DFT results

HfMoPtS6 in P3m1; rVV10; formation energy per atom -0.91 eV atom⁻¹
NiAu2 in I4/mmm; hybrid DFT (HSE06); formation energy per atom 0.13 eV atom⁻¹
K3CuO2 in Ibam; DFT (r2SCAN); lowest optical-branch frequency at the BZ center (negative for an imaginary mode) 24.48 cm⁻¹
Al2TeS4 in C2/m; PET-MAD-S 1.6+D3(BJ) (machine-learned potential); atomic volume 23.0 Å³ per atom